At the r²SCAN+rVV10 level, MnSbSe₄ (P2/m) (600 K) (remark: metallic, and in good metals electrons carry most of the heat; the lattice part leaves out scattering by electrons, so may be too high) shows an a-axis lattice thermal conductivity of a single 100 nm grain of 0.39 W/mK, a lattice thermal conductivity along the b axis within a single 100 nm grain of 3.7 W/mK and a c-axis lattice thermal conductivity of a single 100 nm grain of 3.1 W/mK.

According to r2SCAN, SrAl₁₂O₁₉ (strontium hexaaluminate) (P6₃mc) (600 K) has an a-axis lattice thermal conductivity of a single 100 nm grain of 4.2 W/mK, a lattice thermal conductivity along the b axis within a single 100 nm grain of 4.2 W/mK and a c-axis lattice thermal conductivity of a single 100 nm grain of 2.7 W/mK.